Calculated properties

We ran r2SCAN+D3(BJ) on the copper tin bromide Cu2SnBr6 [R-3] (at 2 GPa) and found that its mean atomic volume is 24.9 Å^3/atom.
We ran PET-OMAD-S (machine-learned potential) on the niobium zirconium tantalum silicide NbZrTa2Si2 [I4mm] and found that its formation energy per atom is -0.64 eV per atom.